Task: estimate the PBE result for a two-dimensional structure of FeBi2Se4 (under an in-plane biaxial strain of +3%).
Answer: highest spin moment of any atom 0.002 μB

Q: What does revPBE give for spinel cadmium selenochromite?
A: The highest spin moment of any atom is 2.830 μB.

Task: estimate the WC result for spinel zinc thiochromite (uniaxial [001] strain of -0.5%).
Answer: highest spin moment of any atom 3.046 μB

Q: What does HSEsol give for Cs3V2CrF12 in Amm2, No. 38?
A: The highest spin moment of any atom is 2.374 μB.